First-principles data

HISS run on interstitial H near the interface of HfO2/SiO2 on Si(001), 0.7 Å into the Si from interface 1, the upper (001) face of Si against SiO2, bonded to 2 Si at charge +1, bonded to 1 Si at charge -1 (remark: one site in one model; a metastable level in HSE06; the same calculation in HSE06 missed its lab check) finished: transition level above valence band of Si (+1/0) = 1.12 eV, transition level above valence band of Si (0/-1) = 1.18 eV